* C11b Cr2Al, +2% axial strain in the [100] direction: r2SCAN volume 12.5 Å³/atom